First-principles data

AlN, carbon-beryllium pair (C_N–Be_Al), charge -1, spin 1/2, about C3v symmetry, nucleus: Al with 4 N at 1.89 to 1.90 Å, 4.79 Å from the atom with the most spin, mean of 3 alike by HSE06 -> ²⁷Al nuclear quadrupole coupling constant (NQCC) 0.96 MHz, nuclear quadrupole coupling asymmetry η 0.84, net unpaired spin inside the atomic Voronoi polyhedron 0.004 electrons, atomic s spin population ρs (PAW sphere) 0.001 electrons, p-orbital spin population in the atom's PAW sphere 0.002 electrons, Nd↑ − Nd↓ in the atom's PAW sphere 0.001 electrons